DFT results

Task: estimate the hybrid DFT (HSE06) result for tetragonal La₃GeN (space group P4/mbm) (remark: doubtful: it includes the strain energy of another functional's geometry).
Answer: formation energy -1.0 eV/atom

Task: estimate the optB88-vdW result for TaNb2WS8 (space group Pmm2).
Answer: density of states within about 0.4 eV of the Fermi level 0.550 states/eV per atom